Calculated properties

orthorhombic LaMoN3 (Pna21, #33) by DD-RSH-CAM with spin-orbit coupling => theoretical electronic band gap 1.68 eV
orthorhombic Hf2S5 (Pmma, #51) by r2SCAN+rVV10 => theoretical electronic band gap 1.18 eV
orthorhombic YGa3N4 (Pca21, #29) by r2SCAN => theoretical electronic band gap 1.38 eV
Sr2FeAuS4 (Pmm2) by r2SCAN => theoretical electronic band gap 1.16 eV
tetragonal Fe3Si5 (P-4n2, #118) by r2SCAN => theoretical electronic band gap 0.00 eV
orthorhombic Ga2Ge7 (Pmna, #53) by r2SCAN => theoretical electronic band gap 0.00 eV
orthorhombic CaMgRe2O6 (Pmc21, #26) by HSE06 => theoretical electronic band gap 2.58 eV
triclinic ReTe2Cl12 (P-1, #2) by HSE06 => theoretical electronic band gap 2.54 eV
BeZnP2 (Cmcm) by HSE06 => theoretical electronic band gap 0.00 eV
orthorhombic Ta2Se5 (Pmmn, #59) by r2SCAN+rVV10 => theoretical electronic band gap 0.00 eV
tetragonal ZrOTe (P4/nmm, #129) by HSE06 => theoretical electronic band gap 1.29 eV
rhombohedral Na2Ti3Cl8 (R-3m, #166) by r2SCANh => theoretical electronic band gap 2.02 eV
triclinic Cu(C10H10N4)(NO3)2 (P-1, #2) by HSE06 => theoretical electronic band gap 3.69 eV
Th2TiWN6 (R3) by HSE06 => theoretical electronic band gap 2.51 eV
trigonal Ni2GaAlS5 (P3m1, #156) by r2SCAN+rVV10 => theoretical electronic band gap 1.16 eV
trigonal VPdSb2 (P-3m1, #164) by r2SCAN+rVV10 => theoretical electronic band gap 0.00 eV
monoclinic Na2AgNiF6 (P21/c, #14) by r2SCAN => theoretical electronic band gap 0.00 eV
Co2Al2S5 (Pm) by r2SCAN+rVV10 => theoretical electronic band gap 0.65 eV
cubic Bi2Sn3Te3 (Pm-3m, #221) by r2SCAN+rVV10 => theoretical electronic band gap 0.00 eV
tetragonal Ta2O5 (tantala) (I41/amd, #141) by r2SCAN => theoretical electronic band gap 2.81 eV [lab value: Ta2O5 (phase not stated): band gap 3.9 eV]
trigonal LiRhS2 (P-3m1, #164) by r2SCANh => theoretical electronic band gap 1.78 eV
Bi2Mn2O3Se2 (I4/mmm) by HSE06 => theoretical electronic band gap 0.69 eV
monoclinic TaOI2Br (Cm, #8) by HSE06 => theoretical electronic band gap 1.95 eV
Tl5Y3S12 (C2) by HSE06 => theoretical electronic band gap 0.92 eV